{"formula": "WMoS3Se", "case": "neutral Se vacancy (V_Se) in a sheet, 36-site supercell, all Δμ = 0 relative to the elemental phases", "xc": "optB86b-vdW", "remark": "doubtful: it includes the strain energy of another functional's geometry", "formation enthalpy [eV]": 2.4}
{"formula": "monoclinic ordered CdS0.6Te0.4", "sg": "Cm", "case": "neutral S-on-Cd antisite defect (S_Cd) (site 4 of 5), 30-site supercell, all Δμ = 0 relative to the elemental phases", "xc": "r2SCAN", "formation enthalpy [eV]": 2.7}
{"formula": "monoclinic Sr-Pd-Au compound Sr3Pd8Au", "sg": "C2/m", "case": "neutral Au interstitial (Au_i), 36-site supercell, all Δμ = 0 relative to the elemental phases", "xc": "HSE06", "remark": "doubtful: it includes the strain energy of another functional's geometry", "formation enthalpy [eV]": 1.4}
{"formula": "orthorhombic magnesium zinc oxide (MgZn6O7)", "sg": "Imm2", "case": "neutral Zn vacancy (V_Zn) (site 1 of 3), 28-site supercell, all Δμ = 0 relative to the elemental phases", "xc": "PBEsol", "formation enthalpy [eV]": 5.7}
{"formula": "tetragonal V-Cr-Fe compound V4CrFe3", "sg": "P4/mmm", "case": "neutral Cr vacancy (Vac_Cr), 32-site supercell, all Δμ = 0 relative to the elemental phases", "xc": "vdW-DF2", "remark": "doubtful: it includes the strain energy of another functional's geometry", "formation enthalpy [eV]": 2.1}
{"formula": "Zr4SnSe5Te5", "sg": "P3m1", "case": "neutral Se vacancy (site 2 of 5), 45-atom cell, from the pure elements", "xc": "r2SCAN+D3(BJ)", "formation enthalpy [eV]": 3.5}
{"formula": "Ag3GaAl2", "sg": "Pmmn", "case": "neutral Ag vacancy (site 1 of 2), 24-atom cell, from the pure elements", "xc": "mBEEF", "remark": "doubtful: it includes the strain energy of another functional's geometry", "formation enthalpy [eV]": 0.7}
{"formula": "Au5Ag", "sg": "Amm2", "case": "neutral O interstitial, 36-atom cell, Ag-rich", "xc": "HSE06", "remark": "doubtful: it includes the strain energy of another functional's geometry", "formation enthalpy [eV]": 1.8}
{"formula": "rhombohedral potassium copper bismuth chloride (KCu2BiCl6)", "sg": "R-3", "case": "neutral Bi vacancy (V_Bi), 40-site supercell, all Δμ = 0 relative to the elemental phases", "xc": "SevenNet-l3i5 (machine-learned potential)", "formation enthalpy [eV]": 2.1}
{"formula": "orthorhombic Pt-Ni-Cu-Al compound Pt2Ni3CuAl6", "sg": "Amm2", "case": "neutral Al vacancy (V_Al) (next to 6 Al, 4 Ni and 4 Pt), 24-site supercell, all Δμ = 0 relative to the elemental phases", "xc": "BEEF-vdW", "remark": "doubtful: it includes the strain energy of another functional's geometry", "formation enthalpy [eV]": 1.6}
{"formula": "monoclinic Ir-Au-Zn compound IrAu2Zn5", "sg": "C2/m", "case": "neutral B at an interstitial site (B_i), 32-site supercell, all Δμ = 0 relative to the elemental phases", "xc": "r2SCAN", "formation enthalpy [eV]": 1.3}
{"formula": "tetragonal barium rhodium oxide (Ba3Rh2O7)", "sg": "I4/mmm", "case": "neutral O vacancy (V_O) (site 2 of 3), 24-site supercell, all Δμ = 0 relative to the elemental phases", "xc": "PBEsol", "remark": "doubtful", "formation enthalpy [eV]": 3.0}
{"formula": "TiNb2WAl12", "sg": "Cmm2", "case": "neutral Ti-on-Al antisite (next to 8 Al, 2 Ti and 2 W), 48-atom cell, from the pure elements", "xc": "r2SCAN", "formation enthalpy [eV]": 0.7}
{"formula": "rhombohedral magnesium selenide (MgSe2)", "sg": "R-3m", "case": "neutral Mg-on-Se antisite defect (Mg_Se), Se-rich case, periodic cell with 24 atoms", "xc": "r2SCAN", "formation enthalpy [eV]": 4.1}
{"formula": "trigonal W2V2S5Te3", "sg": "P3m1", "case": "neutral W vacancy (Vac_W) (next to 6 Te), 36-site supercell, all Δμ = 0 relative to the elemental phases", "xc": "rVV10", "formation enthalpy [eV]": 1.7}
{"formula": "tetragonal Zn6S2Se3Te", "sg": "P-4m2", "case": "neutral Se vacancy (V_Se) (site 2 of 2), 24-site supercell, all Δμ = 0 relative to the elemental phases", "xc": "r2SCAN", "formation enthalpy [eV]": 3.7}
{"formula": "tetragonal Y-Au-In compound Y2AuIn8", "sg": "P4/mmm", "case": "neutral In vacancy (V_In) (site 1 of 3), 33-site supercell, all Δμ = 0 relative to the elemental phases", "xc": "PBEsol", "remark": "doubtful", "formation enthalpy [eV]": 1.0}
{"formula": "tin platinum sulfide (Sn2PtS6)", "case": "neutral Sn vacancy (V_Sn) in a sheet, 27-site supercell, all Δμ = 0 relative to the elemental phases", "xc": "PBEsol", "formation enthalpy [eV]": 4.7}
{"formula": "trigonal Hf2TiS2Se4", "sg": "P-3m1", "case": "neutral Ti-on-Hf antisite defect (Ti_Hf), 36-site supercell, all Δμ = 0 relative to the elemental phases", "xc": "PET-OMat-S (machine-learned potential)", "remark": "doubtful: it includes the strain energy of another functional's geometry", "formation enthalpy [eV]": 0.6}
{"formula": "double perovskite LiLa2MoO6", "case": "neutral Mo vacancy (V_Mo), 40-site supercell, all Δμ = 0 relative to the elemental phases", "xc": "r2SCAN+D3(BJ)", "remark": "doubtful: it includes the strain energy of another functional's geometry", "formation enthalpy [eV]": 7.2}
{"formula": "Zr3PtNi2Zn3", "sg": "P31m", "case": "neutral Ni vacancy, 27-atom cell, from the pure elements", "xc": "r2SCAN+rVV10", "formation enthalpy [eV]": 1.9}
{"formula": "tetragonal Mn-Ir-Al compound MnIr3Al2", "sg": "P4/mmm", "case": "neutral Mn vacancy (V_Mn), 24-site supercell, all Δμ = 0 relative to the elemental phases", "xc": "r2SCAN", "formation enthalpy [eV]": 2.8}
{"formula": "tetragonal zirconium nickel phosphide (ZrNi4P2)", "sg": "P4_2/mnm", "case": "neutral Ni vacancy (V_Ni), 28-site supercell, all Δμ = 0 relative to the elemental phases", "xc": "PET-OMat-S (machine-learned potential)", "formation enthalpy [eV]": 1.1}
{"formula": "cubic Ti-Fe-In compound TiFe4In", "sg": "F-43m", "case": "neutral Ti vacancy (V_Ti), 24-site supercell, all Δμ = 0 relative to the elemental phases", "xc": "r2SCAN", "remark": "doubtful", "formation enthalpy [eV]": 3.1}